DFT results

Within r²SCAN, the calcium bismuth fluoride Ca2BiF2 in I4/mmm, tetragonal (remark: metallic, and in good metals electrons carry most of the heat) is found to have a bulk over shear modulus of 2.06, a longitudinal sound speed of 4.12 km/s, a transverse sound speed of 2.24 km/s, a mean sound speed of 2.49 km/s, a Debye temperature of 272 K and a minimum lattice thermal conductivity of 0.64 W/(m K).